Calculated properties

| Formula | Functional | Remark | E_seg relative to the same defect in bulk TaN (negative = bound) [eV] |
|---|---|---|---|
| diffusion of the pair of substitutional Cl and a vacancy on N sites along the Σ7 (21-30) twin boundary in WC-type TaN | r²SCAN | not checked against measurements; not relaxed in its magnetic state | -5.40 |